Computed values

## ThRh2B2C (space group I4/mmm)
MACE-MPA-0 (machine-learned potential) results
elastic constant C<sub>44</sub>: 40.11 GPa
Poisson's ratio from the Hill-averaged bulk and shear moduli: 0.346
longitudinal wave velocity of the polycrystalline aggregate: 5.283 km/s
v<sub>t</sub> (polycrystal): 2.562 km/s
Debye temperature Θ<sub>D</sub> from the average sound velocity: 365.2 K

## AlB2-type zirconium diboride, gadolinium substituting for zirconium (GdZr), 1/8 substitution
DFT (LDA) results
electronic DOS in a window of about ±0.4 eV centered on the Fermi energy: 0.112 states/eV per atom
spin polarization around the Fermi energy: -1.38 %
net magnetic moment of the simulation cell (spin only): 6.971 Bohr magnetons
maximum spin magnetic moment on a single atom: 6.891 Bohr magnetons

## Si<sub>5</sub>CGe<sub>4</sub> (space group Cm, No. 8)
DFT-PBEsol results
v<sub>t</sub> (polycrystal): 3.994 km/s
Debye temperature Θ<sub>D</sub> from the average sound velocity: 495.7 K

## PbCdBr<sub>2</sub>I<sub>2</sub> (space group C2/m, No. 12)
r²SCAN+D3(BJ) results
cell length a: 15.19 Å
unit-cell edge length b: 4.300 Å
unit-cell parameter c: 7.572 Å
ρ: 5.621 g/cm³
⟨d<sub>NN</sub>⟩: 2.922 Å
lattice angle β of the conventional cell: 118.8 degrees

## La<sub>4</sub>AlSn<sub>3</sub> (space group Pmm2, No. 25)
r²SCAN+SOC results
electronic DOS in a window of about ±0.4 eV centered on the Fermi energy: 0.790 states/eV per atom

## K<sub>2</sub>O<sub>6</sub>IBr (space group R3m, No. 160)
DFT-r2SCAN results
ΔE<sub>f</sub>: -0.9 eV per atom

## ScAlGe (space group P4/nmm)
HISS results
calculated energy band gap: 0.0 eV

## Ag<sub>2</sub>CuSiS<sub>4</sub> (space group I-4, No. 82), neutral silver vacancy (VAg) (site 1 of 2), calculated in a cell of 32 atoms
DFT-PBEsol results
remark: doubtful: the average over energy may be far from the value at the Fermi level itself, and can even change the other way
electronic DOS in a window of about ±0.4 eV centered on the Fermi energy: 0.593 states/eV per atom

## NiAu (space group P4/nmm, No. 129), (001) surface plane, film thickness 20.8 Å
r²SCAN+rVV10 results
remark: doubtful
E<sub>vac</sub> − E<sub>F</sub>: 5.0 eV

## HfSn<sub>2</sub>SiO<sub>8</sub> (space group Immm, No. 71)
DFT-PBEsol results
calculated largest E<sub>g</sub> near the Fermi energy: 2.060 eV
calculated ε(lowest unoccupied) − ε(highest occupied): 2.060 eV

## germanium monoxide (GeO), sulfur substituting for oxygen (SO) in a sheet, 1/16 substitution
DFT (LDA) results
remark: doubtful
CBM depth below vacuum: 3.2 eV

## RbLaTl2I6 (space group R3), neutral Tl vacancy (site 2 of 2), 30-atom cell
DFT-r2SCAN results
net magnetic moment of the simulation cell (spin only): 1 Bohr magnetons
maximum spin magnetic moment on a single atom: 0.095 Bohr magnetons

## Cu5Sn (space group F-43m)
HISS results
electronic DOS in a window of about ±0.4 eV centered on the Fermi energy: 0.313 states/eV per atom

## CaAg<sub>2</sub>Zn<sub>2</sub> (space group I4/mmm, No. 139), (100) surface plane, film thickness 8.3 Å
DFT-r2SCAN results
E<sub>vac</sub> − E<sub>F</sub>: 3.7 eV

## MgScAu<sub>2</sub>Si<sub>2</sub> (space group Amm2, No. 38), aluminum substituting for silicon (AlSi), 1/8 substitution
DFT-HSE06 results
electronic DOS in a window of about ±0.4 eV centered on the Fermi energy: 0.284 states/eV per atom

## Cd<sub>3</sub>Zn<sub>3</sub>SSe<sub>5</sub> (space group P3m1, No. 156), neutral selenium vacancy (VSe) (site 3 of 5), calculated in a cell of 36 atoms
DD-RSH-CAM results
remark: doubtful
calculated largest E<sub>g</sub> near the Fermi energy: 2.074 eV